DFT results

P2S16 (#8)
functional: r2SCAN+D4
energy of formation: 0.07 eV per atom

Ni2(OH)3Br (#11)
functional: DFT-PBE
density: 3.83 g/cm³
energy above competing phases: 81 meV/atom
cohesive energy: 3.80 eV/atom

BaTiSe3 (P63/mmc)
functional: DFT-r2SCAN
density: 5.34 g/cm³
energy above competing phases: 13 meV/atom
cohesive energy: 4.61 eV/atom
states at Fermi level: 0.19 per eV per atom

KCu2NbS4 (#40)
functional: DFT-PBE
volume: 24.5 Å³ per atom

CsNbCl3 (#227)
functional: r2SCAN+rVV10
remark: the magnetic order is undecided
largest atomic moment: 1.84 μB
magnetisation: 0.00 T
size of the spin polarisation at Fermi level: 0.0 %
lead of parallel spins over the best other order: -10 meV per magnetic atom

SnCN2 (#166)
functional: DFT-r2SCAN
density: 4.06 g/cm³
energy above competing phases: 259 meV/atom
cohesive energy: 4.86 eV/atom

brannerite-type magnesium metavanadate
functional: r2SCAN+rVV10
density: 3.76 g/cm³
energy above competing phases: -11 meV/atom
cohesive energy: 5.90 eV/atom

PbOs2O6 (Cmmm)
functional: DFT-r2SCAN
largest atomic moment: 0.85 μB
magnetisation: 0.00 T
lead of parallel spins over the best other order: -131 meV per magnetic atom

HfTaRu2Sb2 (#122)
functional: DFT-PBE
density: 10.93 g/cm³
energy above competing phases: 26 meV/atom
cohesive energy: 6.00 eV/atom
states at Fermi level: 1.10 per eV per atom

Th3Sn (#221)
functional: DFT-r2SCAN
volume: 30.2 Å³ per atom

defect chalcopyrite cadmium indium selenide (#82)
functional: G0W0 from r2SCAN
least direct gap by G0W0 from r2SCAN: 2.12 eV
excess of the least direct gap over the band gap by G0W0 from r2SCAN: 0.00 eV
measured: smallest direct gap 1.49 eV (β, absorption edge)

RbCrO2 (#194)
functional: r2SCAN+rVV10
largest atomic moment: 2.47 μB
magnetisation: 0.00 T
lead of parallel spins over the best other order: -2 meV per magnetic atom

Np3Ga8 (#191)
functional: DFT-r2SCAN
density: 8.68 g/cm³
energy above competing phases: 160 meV/atom
cohesive energy: 3.60 eV/atom
states at Fermi level: 0.46 per eV per atom

strontium iodide (#62)
functional: diffusion Monte Carlo on cohesion (with LDA's fixed nodes)
cohesive energy by diffusion Monte Carlo: 3.45 eV per atom
measured: SrI2 (Pbca): cohesive energy 3.23 eV per atom (heats of formation)

ordered CuTe0.5S1.5 (#9)
functional: HSEsol
energy of formation: -0.18 eV per atom

Ti2IrSi2 (#12)
functional: DFT-r2SCAN
energy of formation: -0.87 eV per atom

ditungsten carbide (#62)
functional: DFT-r2SCAN
density: 16.92 g/cm³
energy above competing phases: 132 meV/atom
cohesive energy: 7.84 eV/atom
states at Fermi level: 0.39 per eV per atom
measured: W2C (hexagonal): cohesive energy 8.44 eV per atom (atomization energy from thermochemical data at 298 K); W2C (phase not stated): density 17.2 g/cm³ (298 K)

Na3Cu3As2 (#166)
functional: DFT-PBE
density: 4.24 g/cm³
energy above competing phases: -11 meV/atom

W3Te2S4 (#8)
functional: r2SCAN+D4
calculated band gap: 0.83 eV

CaReF6 (#225)
functional: DFT-r2SCAN
energy of formation: -3.06 eV per atom

Ti2AgAl (#139)
functional: optB86b-vdW
volume: 16.3 Å³ per atom

In2Se3 (Cc)
functional: GW (G0W0 from r2SCAN)
calculated band gap: 1.81 eV
measured: In2Se3 (phase not stated): band gap 1.3 eV (indirect, bulk)

UWB4 (#65)
functional: DFT-r2SCAN
energy of formation: -0.54 eV per atom

LaCu3Te3 (#148)
functional: DFT-r2SCAN
density: 6.64 g/cm³
energy above competing phases: 55 meV/atom
cohesive energy: 3.88 eV/atom